## ferruccite (NaBF₄), biaxially strained by +2% in the (001) plane, cell otherwise fixed
DFT-PBE results
remark: without LO-TO splitting
highest zone-center phonon: 1046 cm⁻¹

## MgZn2O3 (P3m1), +1.5% biaxial strain in the (0001) plane, other dimensions held
DFT-PBE results
remark: without LO-TO splitting
highest zone-center phonon: 546 cm⁻¹